DFT results

WC gives monoclinic SrAuO₂ (No. 12) (-1% uniaxial deformation along [010]) an average electron effective mass of 0.45 m_0.